Relaxed structures from a DFT study of interstitial O near the interface of amorphous Al2O3 on amorphous InGa3Zn2O8

They can include metastable forms and reference structures, such as a clean host or a free molecule. Learned potentials proposed many of the starting structures, and made any amorphous part.

A periodic cell (Al52Ga30In10O159Zn20), relaxed in r2SCAN:
271
Lattice="11 0 0 0 11 0 0 0 25.3497" pbc="T T T"
Ga 8.353 3.891 0.238
O 7.855 9.362 0.22
O 0.272 9.881 0.27
In 2.5 3.888 0.439
Zn 7.555 0.314 0.715
Zn 3.591 0.673 0.684
O 5.595 7.188 0.737
Ga 9.572 9.061 0.924
Ga 5.534 5.227 0.957
Ga 3.423 7.324 1.002
O 5.783 3.178 1.214
O 8.928 5.441 1.189
O 3.675 5.452 1.165
O 1.498 7.702 1.192
In 10.963 6.167 1.263
O 8.966 2.801 1.618
O 0.365 0.963 1.727
O 2.984 2.285 1.69
Zn 10.913 2.842 1.698
O 3.291 10.092 1.723
Zn 1.444 9.673 1.881
O 8.972 10.521 2.133
O 6.274 0.339 2.19
O 0.771 4.436 2.34
O 9.848 7.771 2.331
Ga 6.034 2.082 2.628
O 6.004 5.502 2.791
Zn 8.286 6.376 2.816
O 3.909 7.808 2.777
Ga 10.305 0.338 3.111
O 7.244 7.98 3.124
Zn 8.685 3.674 3.275
Ga 5.601 7.277 3.322
Ga 2.822 2.004 3.472
Ga 3.834 9.851 3.45
In 7.274 9.994 3.484
O 0.377 9.8 3.579
O 4.647 2.531 3.88
Zn 4.756 4.571 3.879
O 0.948 6.7 3.864
O 7.276 2.439 3.956
Ga 10.704 8.049 3.959
O 2.843 0.332 4.124
Ga 1.257 4.803 4.09
O 10.038 1.804 4.214
O 8.718 5.204 4.35
Zn 2.793 7.119 4.338
O 5.398 9.773 4.41
O 1.739 2.919 4.605
O 3.098 5.183 4.673
O 2.917 8.91 5.029
O 8.637 10.643 4.955
O 5.101 7.229 5.148
Zn 1.571 10.345 5.119
Ga 8.359 1.493 5.171
Ga 5.526 2.49 5.571
O 5.911 4.308 5.571
O 10.031 7.969 5.635
Zn 10.809 2.833 5.797
O 0.541 4.688 5.847
Ga 4.567 8.852 5.985
O 6.7 1.196 6.154
In 7.825 4.895 6.285
Zn 4.843 5.86 6.402
O 8.907 2.769 6.453
In 2.464 3.866 6.548
Zn 10.753 6.316 6.607
In 9.136 9.533 6.718
O 0.538 10.298 6.683
O 4.096 2.469 6.76
O 4.504 10.473 6.977
O 7.087 9.191 7.228
Ga 6.275 10.818 7.334
O 1.373 7.058 7.44
O 1.007 2.431 7.461
O 9.203 5.708 7.524
O 6.272 6.078 7.718
Zn 1.567 0.56 7.767
O 3.636 5.136 7.752
O 4.192 8.095 7.792
Ga 0.873 8.742 7.752
O 8.995 0.16 8.148
O 6.883 3.679 8.155
In 8.162 2.052 8.4
O 10.145 8.733 8.45
Ga 4.534 1.962 8.473
O 6.163 1.094 8.731
Zn 2.875 6.766 8.732
Ga 3.866 9.829 8.692
In 6.179 7.875 8.811
O 2.011 9.638 8.845
O 3.215 0.787 8.927
Ga 5.293 4.951 8.952
Ga 0.374 2.755 9.204
Zn 8.886 5.16 9.306
O 9.625 3.224 9.494
O 7.082 4.289 9.535
O 4.51 3.349 9.679
O 5.45 9.688 9.692
O 0.269 0.934 9.8
O 1.603 3.982 9.834
Ga 9.648 10.956 9.894
O 4.727 6.415 9.987
O 7.781 7.427 10.04
Ga 9.525 7.927 9.952
Zn 1.951 0.11 10.375
O 10.046 6.253 10.474
Zn 6.301 0.226 10.579
O 8.227 1.022 10.573
O 2.008 7.002 10.613
Ga 3.08 3.369 10.829
O 9.871 9.48 11.023
In 0.762 5.418 11.23
O 2.989 9.822 11.31
O 2.471 1.782 11.541
In 9.146 2.623 11.679
Zn 7.871 6.338 11.741
Ga 4.438 6.406 11.805
Ga 2.175 8.327 11.907
O 3.512 4.711 12.047
O 5.322 1.032 12.058
O 10.987 3.557 12.065
O 8.203 4.481 12.15
O 6.093 6.902 12.43
Zn 3.683 0.17 12.529
O 10.282 1.065 12.814
Ga 1.06 1.553 12.78
Ga 9.872 9.12 12.885
O 3.482 7.506 12.988
O 8.518 7.855 12.994
O 0.641 8.357 13.042
O 0.67 5.664 13.331
Ga 6.183 1.879 13.404
O 1.966 0.062 13.49
O 8.027 2.126 13.621
Ga 6.754 8.252 13.55
O 5.981 3.69 13.671
Al 0.144 4.075 13.844
Zn 4.1 4.143 13.766
Al 7.824 4.108 13.835
O 6.576 10.048 13.777
O 1.357 2.798 14.045
Al 0.723 7.086 14.312
O 9.721 10.042 14.469
Ga 9.448 0.956 14.586
O 9.534 4.034 14.6
O 7.505 5.622 14.799
Al 3.759 7.527 14.827
O 4.212 5.723 15.008
O 5.521 1.374 15.115
O 5.778 7.631 15.097
O 3.403 9.329 15.098
Al 2.031 10.49 15.131
O 2.116 6.841 15.304
Al 6.489 10.858 15.313
O 10.354 7.301 15.365
O 3.315 3.447 15.512
Al 5.885 5.806 15.624
Al 8.788 6.513 15.735
Al 1.505 2.523 15.819
O 8.076 0.394 15.914
O 10.565 1.919 15.889
O 0.848 4.31 15.89
Al 2.553 5.151 15.862
O 2.333 0.966 16.043
Al 9.977 9.016 15.982
O 0.719 9.671 16.041
O 8.286 8.234 16.095
Al 4.821 2.713 16.165
Al 9.856 3.584 16.385
O 5.852 4.142 16.479
O 5.775 9.824 16.523
Al 6.618 8.23 16.745
Al 4.109 9.383 16.742
O 9.042 5.202 16.937
O 8.154 2.891 16.961
O 4.112 7.669 17.025
O 6.732 6.388 17.182
Al 7.371 4.441 17.366
Al 8.043 1.229 17.48
O 2.661 5.316 17.61
O 4.393 1.966 17.665
O 2.966 10.22 17.664
O 1.632 2.585 17.77
Al 1.217 9.646 17.77
Al 2.769 1.048 17.916
O 10.262 9.139 18.091
O 10.409 3.49 18.197
Al 2.94 6.991 18.15
O 1.481 7.979 18.235
O 6.618 0.635 18.336
Al 1.277 4.355 18.338
O 9.446 0.836 18.486
Al 0.011 1.823 18.534
O 6.929 8.558 18.471
O 0.983 0.232 18.581
O 0.209 5.752 18.585
Al 7.333 6.854 18.937
Al 9.551 5.079 18.951
Al 10.838 7.456 18.952
O 7.596 4.8 19.088
O 9.081 6.889 19.085
Al 5.222 1.579 19.216
Al 9.539 10.265 19.344
Al 6.463 10.083 19.388
O 3.482 0.963 19.674
O 4.812 9.37 19.66
O 3.539 6.813 19.782
O 6.051 2.929 20.135
O 1.964 4.258 20.07
O 6.042 6.456 20.094
O 8.047 10.095 20.233
O 0.557 1.912 20.25
Al 1.074 0.165 20.477
Al 6.231 4.716 20.529
O 5.798 0.481 20.629
Al 4.989 7.846 20.643
O 2.195 9.757 20.593
O 9.871 4.713 20.673
O 0.273 7.513 20.674
Al 3.87 10.496 20.677
Al 3.022 5.505 20.824
O 10.53 10.331 20.769
Al 1.386 3.045 21.25
O 4.45 4.612 21.395
Al 6.652 1.834 21.489
Al 0.122 5.843 21.533
Al 1.816 8.16 21.533
O 6.335 8.589 21.624
O 1.878 6.255 21.933
O 3.674 8.199 21.893
Al 7.693 9.576 21.897
O 8.334 2.351 21.981
O 7.269 4.886 22.035
Al 8.96 4.225 22.151
O 1.093 0.41 22.276
O 2.764 2.459 22.259
O 0.483 3.984 22.403
O 4.002 10.938 22.486
Al 10.711 10.178 22.59
Al 4.206 3.405 22.674
O 9.182 9.058 22.721
O 9.852 6.041 22.762
O 7.186 0.1 22.86
O 5.701 2.471 22.852
Al 2.567 0.83 23.047
O 0.899 8.829 23.037
O 5.07 6.382 23.449
Al 8.52 1.356 23.467
Al 6.645 5.763 23.452
Al 4.279 7.904 23.493
Al 5.456 10.801 23.535
Al 9.31 7.474 23.553
O 10.025 0.476 23.875
O 9.314 3.781 23.955
Al 0.081 3.969 24.082
O 7.644 7.107 24.053
O 5.444 9.141 24.156
O 4.093 3.487 24.437
O 2.946 8.005 24.642
O 2.156 0.552 24.7
Al 5.753 2.597 24.776
O 6.684 4.574 24.834
Al 1.117 8.372 24.78
O 5.168 0.865 24.909
O 7.58 1.914 24.874
O 0.959 5.167 25.013
O 10.327 7.686 24.994
O 0.557 2.594 25.085
Al 6.637 8.191 25.076
Al 0.443 0.743 25.221

A periodic cell (Al52Ga30In10O159Zn20), relaxed in r2SCAN:
271
Lattice="11 0 0 0 11 0 0 0 25.3497" pbc="T T T"
Ga 8.348 3.899 0.214
O 7.861 9.377 0.215
O 0.277 9.903 0.279
In 2.507 3.909 0.425
Zn 7.56 0.326 0.701
Zn 3.594 0.668 0.673
O 5.599 7.203 0.717
Ga 5.539 5.248 0.947
Ga 9.58 9.093 0.916
Ga 3.44 7.349 1.003
O 3.682 5.473 1.147
O 8.938 5.461 1.13
O 5.791 3.201 1.187
In 10.969 6.195 1.221
O 1.51 7.725 1.188
O 8.96 2.815 1.599
O 2.975 2.283 1.651
Zn 10.908 2.861 1.678
O 3.293 10.087 1.716
O 0.348 0.984 1.76
Zn 1.438 9.701 1.896
O 8.977 10.554 2.124
O 6.273 0.346 2.174
O 0.764 4.467 2.28
O 9.854 7.796 2.31
Ga 6.04 2.095 2.585
Zn 8.281 6.399 2.73
O 6.013 5.518 2.788
O 3.929 7.816 2.789
O 7.255 7.991 3.113
Ga 10.278 0.373 3.159
Zn 8.692 3.668 3.263
Ga 2.822 2 3.434
Ga 5.617 7.287 3.363
Ga 3.851 9.84 3.442
In 7.287 10.009 3.465
O 0.375 9.83 3.593
O 4.645 2.553 3.807
O 7.259 2.459 3.938
Zn 4.764 4.582 3.874
O 0.942 6.73 3.86
Ga 10.696 8.072 3.944
Ga 1.246 4.816 4.023
O 2.87 0.33 4.112
O 9.989 1.873 4.261
O 8.733 5.244 4.269
Zn 2.79 7.129 4.341
O 5.42 9.735 4.388
O 1.718 2.931 4.524
O 3.082 5.196 4.576
O 8.691 10.676 4.9
O 2.958 8.906 5.062
Zn 1.606 10.338 5.118
Ga 8.311 1.515 5.198
O 5.154 7.198 5.19
Ga 5.534 2.45 5.48
O 5.928 4.265 5.612
O 10.031 7.999 5.627
Zn 10.699 2.909 5.848
O 0.492 4.7 5.759
O 6.65 1.098 6.042
Ga 4.636 8.85 5.986
In 7.856 5 6.172
In 2.424 3.846 6.436
Zn 4.826 5.811 6.443
O 8.745 2.864 6.493
O 4.022 2.397 6.566
Zn 10.786 6.336 6.56
In 9.148 9.579 6.678
O 0.537 10.305 6.672
O 4.576 10.463 7.001
O 7.114 9.153 7.191
O 0.968 2.461 7.413
Ga 6.373 10.822 7.395
O 9.238 5.722 7.462
O 1.317 7.092 7.495
O 3.481 5.157 7.596
O 6.388 6.024 7.632
Zn 1.512 0.586 7.742
O 4.264 8.06 7.818
Ga 0.849 8.779 7.779
O 8.81 0.251 8.06
Ga 4.45 1.892 8.259
In 8.114 2.249 8.499
O 10.12 8.92 8.518
O 6.156 1.251 8.623
Zn 2.904 6.696 8.656
Ga 3.897 9.802 8.672
In 6.241 7.875 8.787
O 3.149 0.808 8.872
O 2.061 9.575 8.864
Ga 5.794 4.94 9.039
Ga 0.471 2.703 9.218
O 4.506 3.541 9.184
O 7.343 4.038 9.263
Zn 9.015 5.139 9.265
O 9.77 3.223 9.524
O 5.549 9.791 9.591
O 0.266 0.831 9.659
Ga 9.59 10.917 9.762
O 1.741 3.853 9.894
O 4.97 6.306 9.959
O 7.851 7.272 9.973
Ga 9.564 7.91 9.961
O 10.285 6.276 10.312
Zn 1.935 0.037 10.352
Zn 6.254 0.398 10.54
O 8.23 1.06 10.526
O 4.828 2.751 10.464
O 2.338 6.895 10.688
Ga 3.102 3.207 11.003
O 9.781 9.49 11.017
In 0.894 5.364 11.227
O 3.03 9.785 11.295
O 2.381 1.62 11.588
In 9.172 2.634 11.665
Zn 7.747 6.306 11.741
Ga 4.313 6.413 11.711
Ga 2.203 8.322 11.944
O 10.991 3.574 12.066
O 3.443 4.694 12.079
O 5.319 0.945 12.153
O 8.205 4.489 12.151
O 5.995 6.931 12.394
Zn 3.671 0.093 12.579
O 10.25 1.042 12.818
Ga 1.036 1.417 12.864
Ga 9.82 9.096 12.866
O 3.471 7.504 13.043
O 8.466 7.828 12.965
O 0.607 8.303 12.971
O 0.747 5.63 13.325
Ga 6.186 1.864 13.441
Ga 6.701 8.236 13.537
O 1.946 10.931 13.536
O 8.031 2.125 13.627
O 5.989 3.678 13.681
Al 0.165 4.053 13.835
Al 7.835 4.097 13.834
Zn 4.136 4.183 13.775
O 6.576 10.024 13.815
O 1.35 2.738 14.041
Al 0.741 7.063 14.283
O 9.722 10.015 14.455
Ga 9.428 0.94 14.591
O 9.546 4.04 14.593
O 7.497 5.607 14.801
Al 3.761 7.518 14.867
O 4.208 5.717 15.044
O 5.785 7.615 15.118
O 3.431 9.315 15.145
O 5.527 1.364 15.151
Al 2.049 10.449 15.2
O 2.105 6.841 15.326
O 10.354 7.281 15.311
Al 6.48 10.839 15.34
O 3.31 3.437 15.51
Al 5.885 5.797 15.647
Al 8.8 6.487 15.714
Al 1.51 2.513 15.82
O 8.077 0.374 15.922
O 10.556 1.905 15.888
O 0.847 4.293 15.864
Al 2.543 5.141 15.864
Al 9.984 8.988 15.953
O 2.333 0.957 16.052
O 8.31 8.206 16.11
O 0.709 9.642 16.067
Al 4.812 2.709 16.178
Al 9.86 3.577 16.377
O 5.849 4.132 16.495
O 5.785 9.803 16.559
Al 6.644 8.215 16.754
Al 4.124 9.358 16.798
O 9.047 5.194 16.934
O 8.157 2.883 16.953
O 4.111 7.641 17.045
O 6.736 6.375 17.197
Al 7.376 4.431 17.369
Al 8.042 1.224 17.482
O 2.651 5.295 17.613
O 4.38 1.959 17.676
O 2.946 10.206 17.666
O 1.627 2.579 17.771
Al 1.198 9.625 17.801
Al 2.758 1.038 17.925
O 10.273 9.125 18.13
O 10.407 3.485 18.195
Al 2.931 6.967 18.159
O 6.616 0.631 18.34
O 1.482 7.96 18.256
Al 1.276 4.342 18.354
O 9.444 0.831 18.488
Al 0.005 1.817 18.531
O 6.944 8.545 18.483
O 0.978 0.23 18.584
O 0.211 5.742 18.597
Al 7.338 6.841 18.946
Al 9.553 5.067 18.957
Al 10.834 7.445 18.972
O 7.601 4.781 19.093
O 9.082 6.871 19.101
Al 5.215 1.567 19.219
Al 6.463 10.072 19.392
Al 9.541 10.264 19.352
O 4.802 9.361 19.636
O 3.471 0.95 19.681
O 3.544 6.8 19.786
O 6.048 2.914 20.136
O 1.972 4.252 20.077
O 6.044 6.444 20.097
O 0.554 1.915 20.247
O 8.047 10.106 20.235
Al 1.074 0.169 20.478
Al 6.23 4.702 20.525
O 5.787 0.464 20.628
Al 4.989 7.838 20.631
O 2.183 9.752 20.588
O 9.876 4.704 20.68
O 0.267 7.505 20.693
Al 3.865 10.478 20.678
Al 3.027 5.5 20.833
O 10.528 10.34 20.777
Al 1.392 3.038 21.251
O 4.455 4.604 21.391
Al 6.655 1.814 21.485
Al 0.13 5.831 21.548
Al 1.812 8.161 21.536
O 6.335 8.601 21.597
O 1.888 6.259 21.939
O 3.676 8.218 21.881
Al 7.695 9.582 21.894
O 8.334 2.349 21.964
O 7.269 4.885 22.029
Al 8.951 4.212 22.14
O 1.092 0.421 22.275
O 2.769 2.453 22.256
O 0.502 3.989 22.399
O 3.997 10.935 22.487
Al 10.712 10.19 22.593
Al 4.21 3.398 22.664
O 9.184 9.065 22.719
O 7.189 0.114 22.849
O 5.702 2.461 22.844
O 9.859 6.033 22.776
Al 2.565 0.829 23.048
O 0.906 8.845 23.039
Al 6.648 5.78 23.435
O 5.074 6.402 23.421
Al 8.531 1.378 23.462
Al 9.32 7.48 23.546
Al 4.285 7.923 23.481
Al 5.459 10.816 23.525
O 10.025 0.484 23.88
O 9.317 3.752 23.934
O 7.648 7.124 24.037
Al 0.082 3.972 24.071
O 5.457 9.155 24.139
O 4.098 3.498 24.423
O 2.96 8.029 24.639
O 2.149 0.552 24.701
Al 5.75 2.606 24.761
O 6.688 4.594 24.816
Al 1.134 8.4 24.781
O 5.169 0.874 24.904
O 7.576 1.926 24.863
O 0.967 5.178 24.983
O 10.34 7.712 24.983
O 0.553 2.601 25.082
Al 6.646 8.206 25.063
Al 0.442 0.757 25.235

A periodic cell (Al52Ga30In10O159Zn20), relaxed in r2SCAN:
271
Lattice="11 0 0 0 11 0 0 0 25.3497" pbc="T T T"
Ga 8.358 3.914 0.24
O 7.866 9.376 0.216
O 0.279 9.904 0.265
In 2.503 3.912 0.432
Zn 7.565 0.325 0.704
Zn 3.595 0.707 0.678
O 5.622 7.204 0.758
Ga 9.584 9.081 0.92
Ga 5.54 5.238 0.953
Ga 3.415 7.344 1.001
O 5.794 3.194 1.206
O 3.682 5.477 1.152
O 8.932 5.471 1.177
In 10.965 6.186 1.238
O 1.499 7.726 1.186
O 8.965 2.833 1.63
O 0.365 0.991 1.724
O 2.992 2.312 1.682
Zn 10.916 2.871 1.704
O 3.304 10.128 1.719
Zn 1.459 9.716 1.868
O 8.99 10.541 2.126
O 6.293 0.362 2.18
O 0.788 4.472 2.324
O 9.871 7.789 2.325
Ga 6.052 2.102 2.619
O 6.021 5.513 2.785
Zn 8.311 6.398 2.826
O 3.916 7.843 2.761
Ga 10.313 0.366 3.116
O 7.264 8.006 3.118
Zn 8.684 3.695 3.296
Ga 5.616 7.299 3.267
Ga 3.848 9.888 3.446
Ga 2.847 2.036 3.466
In 7.299 10.02 3.475
O 0.406 9.838 3.571
O 4.671 2.564 3.868
Zn 4.806 4.6 3.917
O 1.004 6.738 3.878
Ga 10.752 8.082 3.931
O 7.274 2.451 3.975
O 2.853 0.366 4.122
Ga 1.303 4.836 4.068
O 10.048 1.842 4.213
O 8.73 5.231 4.357
Zn 2.849 7.16 4.365
O 5.423 9.833 4.396
O 1.76 2.961 4.58
O 3.138 5.211 4.704
O 8.669 10.676 4.938
O 2.963 8.961 5.035
O 5.099 7.263 5.1
Zn 1.597 10.365 5.124
Ga 8.383 1.523 5.196
Ga 5.579 2.508 5.547
O 5.939 4.327 5.622
O 10.08 8.017 5.603
Zn 10.811 2.899 5.778
O 0.585 4.721 5.823
Ga 4.646 8.916 5.961
O 6.739 1.229 6.187
In 7.857 4.974 6.328
Zn 4.838 5.92 6.389
O 8.923 2.821 6.457
In 2.497 3.906 6.541
Zn 10.825 6.362 6.528
O 4.089 2.47 6.685
In 9.134 9.541 6.689
O 0.545 10.262 6.687
O 4.571 10.535 6.993
O 7.081 9.192 7.174
O 0.995 2.495 7.441
O 1.436 7.032 7.442
Ga 6.361 10.851 7.403
O 9.276 5.884 7.473
O 6.333 6.238 7.608
Zn 1.398 0.595 7.745
O 4.212 8.119 7.731
O 3.777 5.057 7.803
Ga 0.879 8.702 7.77
O 8.807 0.206 8.109
Ga 4.402 1.792 8.333
In 8.063 2.202 8.397
O 7.298 4.115 8.426
O 10.134 8.797 8.447
Ga 3.821 9.811 8.634
O 6.117 1.215 8.713
Zn 2.953 6.721 8.739
O 3.048 0.709 8.828
Ga 5.584 5.001 8.846
In 6.17 7.957 8.802
O 2.015 9.466 8.943
Ga 0.356 2.743 9.193
Zn 8.946 5.103 9.164
O 9.635 3.223 9.533
O 5.438 9.796 9.622
O 0.215 0.871 9.658
O 4.251 2.936 9.812
O 1.558 3.975 9.849
Ga 9.547 10.959 9.825
O 4.806 6.451 9.916
Ga 9.481 7.926 9.908
O 7.741 7.432 10.024
O 5.457 3.665 10.175
Zn 1.864 0.001 10.345
O 9.993 6.244 10.424
Zn 6.244 0.336 10.575
O 8.179 1.05 10.567
O 2.056 6.925 10.626
Ga 2.88 3.315 10.98
O 9.802 9.491 10.989
In 0.695 5.429 11.226
O 2.969 9.801 11.332
O 2.316 1.667 11.532
In 9.135 2.611 11.688
Zn 7.859 6.321 11.709
Ga 4.433 6.367 11.728
Ga 2.178 8.283 11.894
O 5.261 1.03 12.097
O 10.952 3.571 12.076
O 8.147 4.455 12.117
O 3.459 4.688 12.058
O 6.076 6.858 12.419
Zn 3.645 0.128 12.55
O 10.233 1.028 12.809
Ga 1.011 1.441 12.847
Ga 9.842 9.112 12.851
O 3.497 7.471 12.962
O 8.5 7.834 12.973
O 0.612 8.325 12.996
O 0.665 5.65 13.327
Ga 6.156 1.878 13.415
Ga 6.732 8.221 13.53
O 1.939 10.985 13.532
O 8.003 2.115 13.621
O 5.969 3.684 13.708
Al 7.806 4.105 13.821
Zn 4.105 4.158 13.764
O 6.558 10.018 13.775
Al 0.143 4.059 13.851
O 1.346 2.756 14.027
Al 0.711 7.078 14.293
O 9.71 10.019 14.451
Ga 9.412 0.935 14.587
O 9.516 4.025 14.587
O 7.494 5.614 14.796
Al 3.759 7.509 14.794
O 4.201 5.713 15.018
O 5.507 1.358 15.125
O 5.769 7.615 15.093
O 3.407 9.299 15.108
Al 2.034 10.456 15.178
O 2.109 6.841 15.284
Al 6.468 10.836 15.306
O 10.345 7.285 15.351
O 3.301 3.437 15.506
Al 5.876 5.795 15.629
Al 8.78 6.497 15.73
Al 1.506 2.517 15.809
O 0.837 4.3 15.844
O 8.058 0.372 15.911
O 10.545 1.906 15.874
Al 2.539 5.148 15.851
O 2.324 0.958 16.047
Al 9.967 8.998 15.957
O 8.284 8.22 16.097
O 0.7 9.65 16.055
Al 4.809 2.707 16.165
Al 9.836 3.568 16.373
O 5.837 4.136 16.492
O 5.767 9.808 16.528
Al 6.614 8.217 16.744
Al 4.107 9.35 16.756
O 9.034 5.188 16.933
O 8.14 2.877 16.955
O 4.125 7.644 17.052
O 6.732 6.378 17.182
Al 7.362 4.429 17.367
Al 8.031 1.215 17.475
O 2.64 5.305 17.601
O 2.947 10.203 17.647
O 4.379 1.959 17.666
O 1.621 2.583 17.762
Al 1.196 9.627 17.786
Al 2.757 1.037 17.913
O 10.265 9.127 18.118
O 10.398 3.481 18.188
Al 2.936 6.973 18.155
O 1.478 7.961 18.24
O 6.608 0.628 18.336
Al 1.274 4.344 18.35
O 9.438 0.826 18.479
Al 0.001 1.816 18.527
O 6.929 8.55 18.471
O 0.979 0.229 18.578
O 0.203 5.739 18.593
Al 7.33 6.847 18.935
Al 9.544 5.066 18.95
Al 10.831 7.445 18.958
O 7.591 4.787 19.089
O 9.076 6.875 19.085
Al 5.211 1.572 19.215
Al 9.535 10.261 19.349
Al 6.458 10.075 19.385
O 3.47 0.95 19.672
O 4.805 9.364 19.652
O 3.536 6.802 19.786
O 6.04 2.923 20.136
O 1.97 4.252 20.073
O 6.04 6.451 20.092
O 0.554 1.915 20.243
O 8.041 10.096 20.233
Al 1.075 0.168 20.473
Al 6.227 4.711 20.527
O 5.787 0.474 20.628
Al 4.986 7.841 20.637
O 2.188 9.752 20.589
O 9.866 4.709 20.675
O 0.266 7.509 20.678
Al 3.867 10.486 20.679
Al 3.021 5.502 20.833
O 10.527 10.342 20.772
Al 1.386 3.039 21.251
O 4.452 4.617 21.402
Al 6.648 1.827 21.487
Al 0.12 5.839 21.535
Al 1.811 8.159 21.532
O 6.33 8.589 21.619
O 1.876 6.256 21.935
O 3.673 8.202 21.889
Al 7.688 9.579 21.896
O 8.33 2.356 21.974
O 7.265 4.891 22.033
Al 8.951 4.223 22.148
O 1.097 0.419 22.271
O 2.769 2.461 22.257
O 0.488 3.987 22.399
O 4 10.935 22.489
Al 10.711 10.19 22.589
Al 4.21 3.407 22.675
O 9.181 9.068 22.718
O 9.854 6.044 22.766
O 7.185 0.111 22.853
O 5.703 2.472 22.85
Al 2.569 0.835 23.045
O 0.9 8.84 23.033
Al 6.647 5.776 23.448
Al 8.523 1.37 23.463
O 5.072 6.398 23.464
Al 9.315 7.484 23.547
Al 4.285 7.922 23.489
Al 5.458 10.811 23.536
O 10.028 0.491 23.87
O 9.313 3.784 23.951
O 7.649 7.12 24.046
Al 0.08 3.984 24.075
O 5.454 9.151 24.156
O 4.099 3.499 24.435
O 2.953 8.03 24.64
O 2.155 0.573 24.699
Al 5.761 2.608 24.773
O 6.691 4.587 24.828
Al 1.123 8.395 24.776
O 5.173 0.879 24.906
O 7.587 1.925 24.872
O 0.965 5.187 24.995
O 10.334 7.707 24.986
O 0.555 2.617 25.087
Al 6.649 8.202 25.076
Al 0.444 0.767 25.219
